Relaxed structures from a DFT study of P substituting for Al at the coincidence interface of RuAl(110) with O-terminated α-quartz SiO2(0001)

They can include metastable forms and reference structures, such as a clean host or a free molecule. Learned potentials proposed many of the starting structures, and made any amorphous part.

A periodic cell (Al65O72PRu66Si30), relaxed in r2SCAN with the first 38 atoms held:
234
Lattice="0 8.4365 0 -14.9137 0 0 -0.4803 -0.4658 24.4985" pbc="T T T"
Si -7.204 1.386 21.048
Si -12.244 1.448 21.085
Si -4.684 5.603 21.059
Si -9.737 5.685 21.062
Si -2.287 1.564 21.209
Si -14.626 5.866 21.15
O -5.94 1.934 21.897
O -3.353 5.96 21.913
O -13.342 0.714 22.037
O -10.944 1.733 22.004
O -10.786 4.905 22.041
O -5.75 5.009 22.131
O -13.321 6.007 22.081
O -8.534 6.11 22.073
O -8.107 0.61 22.187
O -1.005 1.626 22.215
O -3.445 1.168 22.319
O -0.766 5.387 22.341
Al -2.356 5.418 23.339
Al -5.171 1.172 23.378
Al -14.395 1.254 23.397
Ru -10.044 3.383 23.498
Ru -6.549 3.363 23.513
Al -11.093 0.989 23.643
Al -8.234 5.227 23.639
Al -11.251 5.661 23.627
Ru -9.485 7.542 23.556
Ru -12.856 7.611 23.581
Ru -3.693 7.573 23.608
Al -8.305 1.555 23.715
Ru -0.801 3.388 23.709
Al -14.129 5.356 23.68
Ru -6.838 7.683 23.672
Al -2.236 1.227 23.808
Ru -3.743 3.349 23.796
Al -5.337 5.646 23.759
Ru -0.823 7.485 23.801
Ru -12.723 3.238 23.884
Ru -6.239 1.722 1.105
Ru -12.246 1.821 1.052
Ru -3.241 5.918 1.112
Ru -9.242 5.965 1.139
Ru -0.344 6.019 1.142
Ru -9.262 1.732 1.181
Ru -0.244 1.707 1.196
Ru -3.339 1.767 1.186
Al -7.768 3.846 1.161
Al -4.842 3.875 1.242
Ru -12.217 5.935 1.178
Ru -6.303 5.972 1.181
Al -10.739 8.055 1.159
Al -4.758 8.06 1.2
Al -1.74 3.827 1.289
Al -13.818 3.903 1.319
Al -10.637 3.882 1.311
Al -13.648 8.069 1.263
Al -7.779 8.075 1.26
Al -1.863 8.113 1.279
Al -13.694 1.74 3.323
Al -7.732 1.729 3.287
Al -1.792 1.74 3.299
Al -10.753 1.753 3.304
Al -4.804 1.754 3.318
Ru -9.217 3.836 3.336
Ru -3.287 3.848 3.303
Ru -12.234 3.856 3.333
Ru -6.288 3.865 3.284
Al -13.73 5.97 3.314
Al -10.715 5.951 3.311
Al -7.789 5.978 3.314
Al -4.75 5.957 3.272
Al -1.801 5.97 3.306
Ru -12.202 8.063 3.313
Ru -9.264 8.079 3.313
Ru -6.256 8.063 3.323
Ru -3.307 8.079 3.315
Ru -0.293 8.073 3.305
Ru -0.304 3.854 3.368
Ru -12.224 1.72 5.448
Ru -6.267 1.75 5.433
Ru -3.276 1.757 5.417
Ru -0.301 1.76 5.43
Al -10.775 3.847 5.398
Al -13.688 3.862 5.449
Al -7.709 3.863 5.407
Al -4.777 3.863 5.366
Al -1.818 3.863 5.425
Ru -12.219 5.979 5.45
Ru -6.251 5.978 5.398
Ru -3.275 5.981 5.408
Ru -0.32 5.971 5.428
Al -13.749 8.071 5.403
Al -10.7 8.075 5.431
Al -7.785 8.075 5.423
Al -4.756 8.09 5.44
Al -1.779 8.09 5.394
Ru -9.237 1.763 5.453
Ru -9.256 5.94 5.468
Al -13.726 1.732 7.483
Al -10.746 1.731 7.525
Al -7.739 1.723 7.547
Al -4.733 1.758 7.55
Al -1.773 1.788 7.538
Ru -9.245 3.843 7.533
Ru -6.257 3.855 7.542
Ru -3.333 3.883 7.496
Al -13.757 5.993 7.458
Al -7.723 6.004 7.47
Al -4.74 6.015 7.481
Ru -6.273 8.105 7.514
Ru -3.192 8.104 7.517
Ru -0.264 3.882 7.556
Al -10.77 5.945 7.564
Al -1.794 5.982 7.574
Ru -12.26 8.061 7.574
Ru -0.276 8.096 7.602
Ru -12.198 3.828 7.704
Ru -9.316 8.06 7.681
P -13.851 3.915 9.445
Al -4.712 8.208 9.441
Al -1.914 3.949 9.473
Ru -7.832 3.948 9.557
Ru -9.176 6.04 9.621
Ru -6.232 5.981 9.591
Ru -12.242 1.744 9.678
Ru -9.259 1.654 9.664
Ru -6.223 1.823 9.737
Ru -0.201 1.921 9.706
Al -4.736 3.864 9.676
Ru -12.391 5.816 9.673
Ru -13.613 8.034 9.732
Al -7.548 8.138 9.708
Al -1.699 8.084 9.713
Ru -3.142 1.774 9.794
Ru -10.4 3.869 9.815
Ru -0.274 5.863 9.772
Ru -3.363 6.062 9.773
Ru -11.023 8.032 9.782
Ru -12.422 3.495 11.307
Ru -9.314 7.753 11.474
Al -7.763 2.458 11.551
Al -10.881 5.793 11.645
Al -4.931 6.681 11.599
Al -4.694 1.539 11.733
Al -1.561 2.499 11.731
Al -1.997 5.628 11.744
Al -7.577 5.794 11.738
Al -14.026 1.107 11.837
Al -10.56 1.804 11.921
Al -13.638 6.316 11.978
O -4.79 -0.108 12.634
O -7.544 4.204 12.644
O -2.3 3.949 12.655
O -13.662 4.613 12.78
O -14.479 7.98 12.827
O -9.044 2.355 12.939
O -10.516 0.328 12.987
O -14.993 2.316 13.007
O -11.998 6.565 12.983
O -6.376 6.553 12.957
O -4.562 2.597 13.122
O -1.79 6.593 13.165
Si -14.109 3.463 13.835
Si -8.444 3.569 13.845
Si -3.49 3.574 13.767
Si -5.809 7.819 13.825
Si -0.832 7.642 13.865
Si -11.277 7.701 13.925
O -6.876 0.48 14.333
O -4.204 4.913 14.332
O -1.712 0.483 14.359
O -9.561 4.541 14.469
O -12.94 2.685 14.696
O -12.376 0.099 14.765
O -14.986 4.298 14.915
O -2.725 2.854 14.994
O -7.497 2.971 15.005
O -10.231 7.008 14.962
O -5.002 7.271 15.109
O -15.046 6.987 15.167
Si -12.354 1.475 15.617
Si -7.103 1.514 15.587
Si -2.117 1.486 15.571
Si -9.65 5.669 15.646
Si -4.486 5.827 15.639
Si -14.661 5.582 15.84
O -10.834 1.758 16.125
O -13.091 5.648 16.209
O -8.159 5.877 16.233
O -5.732 1.657 16.411
O -0.79 1.856 16.396
O -3.101 6.027 16.436
O -8.319 1 16.514
O -3.203 0.848 16.585
O -5.629 5.197 16.605
O -10.618 5.16 16.835
O -13.248 1.213 16.934
Si -9.735 1.311 17.246
O -0.604 5.409 17.188
Si -7.062 5.406 17.343
Si -4.567 1.13 17.401
Si -12.094 5.405 17.453
Si -14.716 1.38 17.567
Si -2.142 5.536 17.635
O -10.151 -0.054 18.013
O -5.002 -0.26 18.08
O -7.498 4.03 18.072
O -2.611 4.082 18.126
O -15.26 -0.007 18.188
O -9.594 2.51 18.32
O -12.585 4.103 18.27
O -12.093 6.681 18.445
O -6.987 6.557 18.473
O -4.361 2.219 18.582
O -14.66 2.5 18.727
O -2.188 6.614 18.838
Si -8.587 3.472 19.148
Si -6.026 7.626 19.2
Si -11.112 7.754 19.159
Si -3.554 3.436 19.252
Si -13.631 3.56 19.377
Si -1.224 7.787 19.378
O -6.892 0.394 19.814
O -11.978 0.518 19.793
O -4.541 4.558 19.832
O -9.354 4.717 19.819
O -14.508 4.765 19.992
O -2.171 0.455 20.062
O -7.921 2.652 20.355
O -10.299 7.032 20.35
O -5.205 6.98 20.411
O -2.628 2.956 20.496
O -15.127 7.243 20.508
O -12.822 2.866 20.575

A periodic cell (Al65O72PRu66Si30), relaxed in r2SCAN with the first 38 atoms held:
234
Lattice="0 8.4365 0 -14.9137 0 0 -0.4803 -0.4658 24.4985" pbc="T T T"
Si -7.204 1.386 21.048
Si -12.244 1.448 21.085
Si -4.684 5.603 21.059
Si -9.737 5.685 21.062
Si -2.287 1.564 21.209
Si -14.626 5.866 21.15
O -5.94 1.934 21.897
O -3.353 5.96 21.913
O -13.342 0.714 22.037
O -10.944 1.733 22.004
O -10.786 4.905 22.041
O -5.75 5.009 22.131
O -13.321 6.007 22.081
O -8.534 6.11 22.073
O -8.107 0.61 22.187
O -1.005 1.626 22.215
O -3.445 1.168 22.319
O -0.766 5.387 22.341
Al -2.356 5.418 23.339
Al -5.171 1.172 23.378
Al -14.395 1.254 23.397
Ru -10.044 3.383 23.498
Ru -6.549 3.363 23.513
Al -11.093 0.989 23.643
Al -8.234 5.227 23.639
Al -11.251 5.661 23.627
Ru -9.485 7.542 23.556
Ru -12.856 7.611 23.581
Ru -3.693 7.573 23.608
Al -8.305 1.555 23.715
Ru -0.801 3.388 23.709
Al -14.129 5.356 23.68
Ru -6.838 7.683 23.672
Al -2.236 1.227 23.808
Ru -3.743 3.349 23.796
Al -5.337 5.646 23.759
Ru -0.823 7.485 23.801
Ru -12.723 3.238 23.884
Ru -6.247 1.727 1.101
Ru -12.258 1.825 1.051
Ru -3.245 5.919 1.113
Ru -9.252 5.967 1.135
Ru -0.355 6.018 1.145
Ru -9.271 1.738 1.179
Ru -0.252 1.712 1.2
Ru -3.342 1.771 1.184
Al -7.776 3.85 1.16
Al -4.848 3.879 1.245
Ru -12.228 5.937 1.177
Ru -6.308 5.974 1.175
Al -10.752 8.058 1.157
Al -4.763 8.064 1.196
Al -1.748 3.829 1.293
Al -13.828 3.905 1.324
Al -10.649 3.887 1.31
Al -13.663 8.071 1.256
Al -7.786 8.079 1.253
Al -1.87 8.116 1.275
Al -13.71 1.749 3.331
Al -7.746 1.739 3.285
Al -1.805 1.748 3.305
Al -10.785 1.759 3.298
Al -4.819 1.765 3.301
Ru -9.238 3.844 3.336
Ru -12.252 3.862 3.338
Ru -6.305 3.877 3.284
Ru -3.301 3.855 3.311
Al -13.752 5.974 3.309
Al -10.744 5.962 3.303
Al -7.797 5.988 3.299
Al -4.761 5.967 3.267
Al -1.823 5.976 3.324
Ru -12.231 8.073 3.304
Ru -9.278 8.091 3.295
Ru -6.269 8.076 3.309
Ru -3.317 8.088 3.311
Ru -0.313 8.078 3.303
Ru -0.323 3.86 3.377
Ru -9.286 1.777 5.431
Ru -6.272 1.776 5.418
Ru -3.312 1.768 5.408
Ru -0.316 1.763 5.436
Al -10.807 3.866 5.414
Al -7.739 3.877 5.402
Al -4.797 3.882 5.378
Al -1.849 3.874 5.448
Ru -12.269 5.99 5.448
Ru -9.279 5.966 5.423
Ru -6.261 5.998 5.392
Ru -3.313 5.994 5.431
Ru -0.337 5.973 5.438
Al -13.785 8.079 5.398
Al -10.736 8.082 5.386
Al -7.794 8.104 5.391
Al -4.785 8.106 5.417
Al -1.802 8.096 5.391
Ru -12.256 1.722 5.473
Al -13.707 3.864 5.464
Al -7.754 1.814 7.446
Al -7.749 5.987 7.386
Al -1.84 1.794 7.49
Ru -9.274 3.863 7.531
Ru -3.389 3.915 7.529
Ru -0.328 3.873 7.526
Al -13.787 5.945 7.526
Al -10.794 5.969 7.484
Ru -12.285 8.08 7.544
Ru -3.254 8.107 7.496
Ru -6.329 8.15 7.543
Al -13.759 1.789 7.565
Al -10.78 1.756 7.569
Al -4.772 1.788 7.566
Ru -6.288 3.899 7.554
Al -4.824 6.042 7.551
Al -1.827 5.994 7.574
Ru -9.318 8.102 7.628
Ru -0.296 8.095 7.591
Ru -12.197 3.841 7.707
P -7.725 8.237 9.379
Al -1.868 3.977 9.464
Ru -9.218 6.039 9.456
Al -4.674 8.213 9.465
Ru -9.18 1.679 9.612
Ru -7.855 3.992 9.59
Ru -0.396 1.738 9.683
Al -13.949 3.866 9.659
Al -4.888 3.92 9.691
Ru -12.315 5.869 9.662
Ru -6.468 6.235 9.707
Ru -13.611 8.043 9.671
Ru -11.008 8.107 9.717
Al -1.838 8.059 9.685
Ru -6.316 1.713 9.757
Ru -12.296 1.804 9.846
Ru -3.207 1.837 9.769
Ru -10.42 3.889 9.836
Ru -3.422 6.029 9.789
Ru -0.326 5.997 9.789
Ru -8.862 7.785 11.322
Ru -12.159 3.582 11.464
Al -10.691 6.045 11.508
Al -7.724 2.602 11.588
Al -4.897 6.668 11.632
Al -4.72 1.55 11.729
Al -1.456 2.574 11.729
Al -1.986 5.646 11.742
Al -14.054 1.088 11.773
Al -10.428 1.673 11.847
Al -7.541 5.736 11.916
Al -13.531 6.256 11.911
O -4.777 -0.086 12.645
O -2.254 3.949 12.666
O -7.474 4.162 12.8
O -14.42 7.981 12.794
O -10.215 0.194 12.889
O -9.043 2.375 12.925
O -13.478 4.631 12.852
O -11.829 6.603 12.893
O -14.869 2.362 12.979
O -6.225 6.473 13.038
O -4.536 2.615 13.107
O -1.751 6.596 13.171
Si -3.451 3.567 13.768
Si -0.767 7.642 13.837
Si -14.019 3.485 13.867
Si -8.459 3.511 13.928
Si -11.105 7.705 13.864
Si -5.734 7.8 13.863
O -1.642 0.493 14.331
O -6.847 0.414 14.375
O -4.146 4.904 14.352
O -9.569 4.502 14.524
O -12.209 0.176 14.616
O -12.858 2.713 14.728
O -14.939 4.314 14.907
O -2.688 2.831 14.986
O -10.16 6.999 14.979
O -7.55 2.88 15.09
O -14.973 7.003 15.147
O -4.901 7.287 15.145
Si -7.073 1.436 15.636
Si -12.259 1.468 15.588
Si -2.059 1.472 15.558
Si -9.607 5.657 15.676
Si -4.42 5.823 15.655
Si -14.606 5.6 15.834
O -10.753 1.743 16.134
O -13.034 5.646 16.199
O -8.101 5.841 16.226
O -5.678 1.625 16.408
O -0.723 1.845 16.369
O -3.033 6.012 16.444
O -3.136 0.836 16.589
O -8.255 0.903 16.594
O -5.571 5.197 16.617
O -13.19 1.13 16.866
O -10.567 5.193 16.886
O -0.541 5.427 17.187
Si -9.679 1.284 17.277
Si -4.504 1.124 17.401
Si -7.006 5.404 17.35
Si -14.644 1.358 17.53
Si -12.06 5.419 17.466
Si -2.076 5.539 17.646
O -10.138 -0.061 18.044
O -4.941 -0.249 18.111
O -7.445 4.042 18.104
O -15.208 -0.004 18.185
O -2.538 4.09 18.156
O -9.541 2.512 18.316
O -12.541 4.119 18.288
O -6.949 6.581 18.452
O -12.103 6.698 18.451
O -4.313 2.242 18.557
O -14.579 2.494 18.673
O -2.143 6.628 18.836
Si -8.557 3.485 19.157
Si -6 7.643 19.202
Si -11.117 7.758 19.174
Si -3.521 3.453 19.253
Si -13.603 3.57 19.375
Si -1.187 7.806 19.374
O -6.88 0.408 19.804
O -11.984 0.529 19.787
O -4.522 4.573 19.819
O -9.343 4.727 19.814
O -2.144 0.475 20.045
O -14.504 4.762 19.988
O -7.918 2.662 20.374
O -10.315 7.032 20.366
O -5.21 6.985 20.426
O -2.627 2.965 20.515
O -15.109 7.253 20.514
O -12.819 2.872 20.586

A periodic cell (Al65O72PRu66Si30), relaxed in r2SCAN with the first 38 atoms held:
234
Lattice="0 8.4365 0 -14.9137 0 0 -0.4803 -0.4658 24.4985" pbc="T T T"
Si -7.204 1.386 21.048
Si -12.244 1.448 21.085
Si -4.684 5.603 21.059
Si -9.737 5.685 21.062
Si -2.287 1.564 21.209
Si -14.626 5.866 21.15
O -5.94 1.934 21.897
O -3.353 5.96 21.913
O -13.342 0.714 22.037
O -10.944 1.733 22.004
O -10.786 4.905 22.041
O -5.75 5.009 22.131
O -13.321 6.007 22.081
O -8.534 6.11 22.073
O -8.107 0.61 22.187
O -1.005 1.626 22.215
O -3.445 1.168 22.319
O -0.766 5.387 22.341
Al -2.356 5.418 23.339
Al -5.171 1.172 23.378
Al -14.395 1.254 23.397
Ru -10.044 3.383 23.498
Ru -6.549 3.363 23.513
Al -11.093 0.989 23.643
Al -8.234 5.227 23.639
Al -11.251 5.661 23.627
Ru -9.485 7.542 23.556
Ru -12.856 7.611 23.581
Ru -3.693 7.573 23.608
Al -8.305 1.555 23.715
Ru -0.801 3.388 23.709
Al -14.129 5.356 23.68
Ru -6.838 7.683 23.672
Al -2.236 1.227 23.808
Ru -3.743 3.349 23.796
Al -5.337 5.646 23.759
Ru -0.823 7.485 23.801
Ru -12.723 3.238 23.884
Ru -6.235 1.713 1.1
Ru -12.245 1.814 1.053
Ru -3.233 5.91 1.109
Ru -9.241 5.956 1.138
Ru -0.34 6.01 1.144
Ru -9.258 1.724 1.181
Ru -0.239 1.698 1.198
Ru -3.332 1.758 1.187
Al -7.762 3.84 1.16
Al -4.833 3.865 1.238
Ru -12.214 5.925 1.177
Ru -6.296 5.964 1.177
Al -10.736 8.049 1.159
Al -4.75 8.052 1.2
Al -1.733 3.816 1.289
Al -13.816 3.893 1.319
Al -10.633 3.871 1.309
Al -13.644 8.059 1.26
Al -7.774 8.065 1.256
Al -1.859 8.105 1.277
Al -13.677 1.719 3.332
Al -10.752 1.734 3.313
Al -7.722 1.714 3.29
Al -4.8 1.735 3.308
Al -1.778 1.72 3.303
Ru -12.23 3.834 3.331
Ru -9.214 3.816 3.33
Ru -6.272 3.847 3.274
Ru -3.27 3.827 3.304
Al -10.715 5.935 3.311
Al -4.732 5.938 3.261
Al -13.724 5.95 3.311
Al -7.777 5.958 3.296
Al -1.785 5.951 3.313
Ru -12.197 8.046 3.313
Ru -6.246 8.045 3.317
Ru -9.252 8.066 3.308
Ru -3.295 8.061 3.317
Ru -0.284 8.056 3.303
Ru -0.294 3.831 3.374
Ru -6.249 1.724 5.432
Ru -3.275 1.724 5.403
Ru -0.273 1.725 5.435
Al -10.78 3.825 5.386
Al -7.68 3.835 5.373
Al -4.751 3.839 5.359
Al -1.799 3.832 5.444
Ru -9.23 5.92 5.434
Ru -0.295 5.939 5.441
Ru -12.226 5.952 5.449
Ru -6.226 5.95 5.374
Ru -3.255 5.954 5.407
Al -13.748 8.042 5.398
Al -10.683 8.042 5.414
Al -7.758 8.055 5.415
Al -4.754 8.061 5.444
Al -1.759 8.061 5.394
Ru -12.212 1.678 5.488
Ru -9.233 1.738 5.463
Al -13.674 3.825 5.456
Ru -9.191 3.815 7.446
Al -7.676 5.972 7.421
Al -7.715 1.676 7.549
Al -1.791 1.75 7.471
Ru -6.231 3.815 7.522
Ru -0.273 3.832 7.536
Ru -3.328 3.851 7.511
Al -13.743 5.897 7.529
Al -10.734 5.923 7.486
Al -4.726 5.982 7.464
Ru -12.253 8.022 7.536
Ru -6.263 8.068 7.534
Ru -3.182 8.058 7.509
Al -13.709 1.747 7.579
Al -10.739 1.701 7.604
Al -4.717 1.715 7.557
Al -1.769 5.944 7.577
Ru -0.24 8.05 7.612
Ru -12.145 3.806 7.677
Ru -9.293 8.043 7.662
Al -4.68 8.172 9.447
Ru -7.811 3.858 9.506
Al -1.826 3.957 9.468
Ru -9.146 5.951 9.502
Ru -6.205 5.931 9.578
Ru -9.176 1.559 9.731
Ru -6.214 1.746 9.745
Ru -0.377 1.712 9.669
Ru -10.371 3.726 9.701
Al -13.864 3.805 9.676
Al -4.743 3.802 9.679
Ru -12.206 5.799 9.689
Ru -13.568 8.002 9.685
Ru -10.975 8.04 9.71
Al -1.767 7.987 9.707
Ru -3.112 1.769 9.785
Ru -0.243 5.934 9.836
Ru -3.369 5.999 9.772
Al -7.579 8.03 9.798
Ru -12.275 1.741 9.892
P -10.611 5.556 11.301
Ru -12.03 3.572 11.526
Al -7.695 2.428 11.577
Al -4.922 6.656 11.605
Ru -9.455 7.528 11.588
Al -4.68 1.52 11.731
Al -7.535 5.77 11.68
Al -14.121 1.16 11.799
Al -1.525 2.6 11.758
Al -1.963 5.676 11.774
Al -13.504 6.085 11.896
Al -10.432 1.644 11.957
O -4.796 -0.127 12.622
O -7.604 4.193 12.607
O -2.321 3.995 12.678
O -14.704 -0.154 12.82
O -13.394 4.487 12.824
O -6.396 6.547 12.947
O -10.551 0.211 13.03
O -8.963 2.25 12.971
O -14.985 2.453 12.97
O -4.52 2.571 13.125
O -12.46 6.795 13.103
O -1.879 6.682 13.175
Si -8.446 3.533 13.847
Si -3.508 3.604 13.787
Si -5.827 7.82 13.812
Si -0.935 7.783 13.839
Si -14.094 3.501 13.889
Si -11.473 7.671 13.959
O -6.882 0.49 14.324
O -4.272 4.934 14.304
O -1.874 0.583 14.362
O -9.59 4.437 14.498
O -13.004 2.72 14.81
O -15.002 4.465 14.807
O -12.377 0.179 14.899
O -10.395 6.879 14.905
O -7.444 2.985 14.986
O -2.764 2.958 15.069
O -5.03 7.289 15.105
O -15.13 7.129 15.15
Si -7.11 1.519 15.584
Si -2.165 1.563 15.607
Si -9.753 5.602 15.629
Si -4.55 5.832 15.627
Si -12.374 1.535 15.732
Si -14.714 5.722 15.792
O -10.856 1.853 16.209
O -13.157 5.765 16.219
O -8.273 5.878 16.241
O -5.756 1.645 16.436
O -0.789 1.886 16.383
O -8.352 1.027 16.49
O -3.186 6.012 16.456
O -5.722 5.21 16.557
O -3.211 0.914 16.653
O -10.71 5.091 16.826
O -13.263 1.269 17.052
O -0.665 5.446 17.122
Si -9.747 1.318 17.272
Si -7.14 5.42 17.319
Si -4.597 1.141 17.439
Si -12.171 5.409 17.445
Si -14.768 1.393 17.595
Si -2.185 5.53 17.622
O -10.179 -0.071 17.99
O -5.014 -0.264 18.097
O -7.535 4.035 18.059
O -2.619 4.063 18.12
O -0.406 -0.011 18.169
O -12.708 4.093 18.214
O -9.582 2.463 18.395
O -12.101 6.646 18.484
O -7.025 6.568 18.452
O -4.413 2.227 18.627
O -14.758 2.483 18.79
O -2.215 6.592 18.845
Si -8.585 3.47 19.167
Si -6.055 7.617 19.198
Si -11.117 7.74 19.16
Si -3.561 3.434 19.258
Si -13.685 3.541 19.375
Si -1.252 7.771 19.375
O -6.915 0.392 19.811
O -11.973 0.503 19.806
O -4.535 4.57 19.829
O -9.362 4.712 19.826
O -14.533 4.754 20.007
O -2.189 0.44 20.075
O -10.284 7.036 20.35
O -7.888 2.681 20.377
O -5.241 6.969 20.415
O -12.822 2.857 20.545
O -2.63 2.956 20.499
O -15.134 7.236 20.494

A periodic cell (Al65O72PRu66Si30), relaxed in r2SCAN with the first 38 atoms held:
234
Lattice="0 8.4365 0 -14.9137 0 0 -0.4803 -0.4658 24.4985" pbc="T T T"
Si -7.204 1.386 21.048
Si -12.244 1.448 21.085
Si -4.684 5.603 21.059
Si -9.737 5.685 21.062
Si -2.287 1.564 21.209
Si -14.626 5.866 21.15
O -5.94 1.934 21.897
O -3.353 5.96 21.913
O -13.342 0.714 22.037
O -10.944 1.733 22.004
O -10.786 4.905 22.041
O -5.75 5.009 22.131
O -13.321 6.007 22.081
O -8.534 6.11 22.073
O -8.107 0.61 22.187
O -1.005 1.626 22.215
O -3.445 1.168 22.319
O -0.766 5.387 22.341
Al -2.356 5.418 23.339
Al -5.171 1.172 23.378
Al -14.395 1.254 23.397
Ru -10.044 3.383 23.498
Ru -6.549 3.363 23.513
Al -11.093 0.989 23.643
Al -8.234 5.227 23.639
Al -11.251 5.661 23.627
Ru -9.485 7.542 23.556
Ru -12.856 7.611 23.581
Ru -3.693 7.573 23.608
Al -8.305 1.555 23.715
Ru -0.801 3.388 23.709
Al -14.129 5.356 23.68
Ru -6.838 7.683 23.672
Al -2.236 1.227 23.808
Ru -3.743 3.349 23.796
Al -5.337 5.646 23.759
Ru -0.823 7.485 23.801
Ru -12.723 3.238 23.884
Ru -6.245 1.719 1.102
Ru -12.248 1.819 1.053
Ru -3.241 5.911 1.109
Ru -9.247 5.959 1.141
Ru -0.346 6.011 1.144
Ru -9.266 1.73 1.183
Ru -0.245 1.705 1.196
Ru -3.34 1.765 1.182
Al -7.771 3.844 1.163
Al -4.846 3.87 1.247
Ru -12.219 5.929 1.18
Ru -6.305 5.967 1.179
Al -10.742 8.052 1.156
Al -4.758 8.056 1.2
Al -1.742 3.821 1.295
Al -13.818 3.898 1.325
Al -10.64 3.878 1.315
Al -13.653 8.063 1.26
Al -7.785 8.069 1.255
Al -1.865 8.109 1.275
Al -13.693 1.73 3.317
Al -10.762 1.745 3.312
Al -7.74 1.722 3.287
Al -4.819 1.745 3.301
Al -1.792 1.731 3.297
Ru -12.233 3.846 3.345
Ru -9.225 3.829 3.346
Ru -3.295 3.838 3.31
Ru -6.299 3.861 3.291
Al -10.727 5.943 3.322
Al -4.756 5.95 3.268
Al -13.726 5.958 3.316
Al -7.794 5.969 3.311
Al -1.805 5.957 3.314
Ru -12.205 8.055 3.308
Ru -9.271 8.07 3.307
Ru -6.268 8.055 3.312
Ru -3.306 8.07 3.311
Ru -0.298 8.059 3.302
Ru -0.304 3.843 3.374
Ru -6.275 1.742 5.422
Ru -3.302 1.736 5.393
Ru -0.285 1.733 5.423
Al -10.78 3.836 5.434
Al -7.721 3.85 5.431
Al -1.824 3.846 5.429
Al -4.79 3.853 5.388
Ru -0.306 5.95 5.43
Ru -6.264 5.963 5.398
Ru -3.291 5.968 5.408
Al -13.748 8.048 5.383
Al -10.708 8.061 5.418
Al -7.795 8.068 5.408
Al -4.778 8.071 5.407
Al -1.783 8.07 5.395
Ru -12.245 1.702 5.464
Ru -9.252 1.756 5.45
Al -13.687 3.845 5.469
Ru -9.256 5.928 5.465
Ru -12.227 5.965 5.476
Al -1.809 1.789 7.417
Al -10.783 1.721 7.525
Al -7.746 1.717 7.529
Al -4.747 1.749 7.527
Ru -0.312 3.838 7.537
Ru -3.349 3.865 7.525
Al -13.775 5.916 7.527
Al -1.802 5.93 7.499
Al -7.728 5.991 7.483
Al -4.759 5.99 7.481
Ru -6.275 8.093 7.487
Ru -3.202 8.083 7.537
Al -13.743 1.756 7.574
Ru -9.219 3.835 7.588
Ru -6.286 3.842 7.586
Al -10.745 5.939 7.563
Ru -12.288 8.043 7.55
Ru -9.326 8.067 7.639
Ru -0.291 8.063 7.611
Ru -12.168 3.822 7.719
P -1.785 7.993 9.431
Al -4.783 8.193 9.428
Al -1.865 3.956 9.472
Ru -9.305 1.663 9.606
Ru -9.157 6.031 9.613
Ru -6.216 5.956 9.597
Al -7.566 8.105 9.648
Ru -0.428 1.62 9.705
Ru -3.097 1.687 9.746
Ru -6.208 1.808 9.714
Al -13.981 3.827 9.656
Ru -7.833 3.895 9.684
Al -4.722 3.863 9.685
Ru -12.349 5.828 9.684
Ru -13.559 8.029 9.71
Ru -11.015 8.048 9.738
Ru -12.28 1.792 9.835
Ru -10.393 3.879 9.845
Ru -0.36 6.044 9.784
Ru -3.325 6.13 9.76
Al -7.809 1.879 11.512
Ru -12.223 3.593 11.471
Ru -9.281 7.897 11.461
Al -10.817 5.936 11.62
Al -4.881 6.712 11.597
Al -4.67 1.564 11.694
Al -14.025 1.107 11.796
Al -1.417 2.606 11.753
Al -1.97 5.644 11.757
Al -7.591 5.949 11.755
Al -13.605 6.283 11.931
Al -10.497 1.828 11.972
O -4.649 -0.032 12.642
O -2.245 3.979 12.669
O -7.625 4.571 12.815
O -14.472 8.011 12.794
O -8.919 2.401 12.893
O -13.54 4.641 12.859
O -11.971 6.647 12.938
O -6.282 6.694 12.883
O -14.896 2.374 12.99
O -4.519 2.661 13.044
O -10.441 0.384 13.073
O -1.805 6.643 13.157
Si -3.467 3.607 13.755
Si -8.406 3.65 13.822
Si -0.818 7.679 13.837
Si -5.708 7.909 13.804
Si -14.049 3.495 13.887
Si -11.248 7.723 13.939
O -1.676 0.536 14.335
O -6.797 0.555 14.297
O -4.18 4.947 14.312
O -9.647 4.411 14.545
O -12.908 2.696 14.743
O -12.36 0.103 14.782
O -14.974 4.322 14.923
O -10.236 6.952 14.948
O -2.73 2.871 14.988
O -7.443 3.02 14.97
O -15.038 7.014 15.14
O -4.96 7.311 15.1
Si -12.335 1.468 15.65
Si -2.106 1.508 15.564
Si -7.072 1.57 15.563
Si -9.677 5.606 15.647
Si -4.476 5.854 15.624
Si -14.656 5.622 15.839
O -10.823 1.748 16.154
O -13.089 5.682 16.215
O -8.176 5.835 16.212
O -5.712 1.688 16.414
O -0.783 1.878 16.397
O -3.097 6.034 16.436
O -8.294 1.027 16.473
O -3.191 0.856 16.57
O -5.629 5.224 16.575
O -10.626 5.166 16.878
O -13.249 1.203 16.951
Si -9.696 1.311 17.245
O -0.602 5.448 17.184
Si -7.063 5.413 17.319
Si -4.553 1.141 17.395
Si -12.104 5.424 17.469
Si -14.721 1.382 17.571
Si -2.14 5.547 17.635
O -10.11 -0.052 18.022
O -4.992 -0.247 18.076
O -7.467 4.044 18.084
O -2.593 4.088 18.126
O -0.363 -0.005 18.18
O -9.555 2.511 18.316
O -12.61 4.12 18.274
O -6.991 6.582 18.434
O -12.095 6.704 18.454
O -4.335 2.221 18.582
O -14.666 2.494 18.738
O -2.197 6.616 18.846
Si -8.564 3.482 19.149
Si -6.026 7.632 19.185
Si -11.093 7.766 19.158
Si -3.537 3.441 19.253
Si -13.64 3.56 19.384
Si -1.227 7.787 19.379
O -6.891 0.396 19.811
O -11.959 0.532 19.788
O -4.531 4.556 19.834
O -9.346 4.719 19.82
O -14.523 4.76 19.999
O -2.173 0.454 20.065
O -7.911 2.661 20.363
O -10.296 7.035 20.355
O -5.215 6.97 20.396
O -2.614 2.96 20.498
O -15.124 7.243 20.503
O -12.825 2.867 20.578
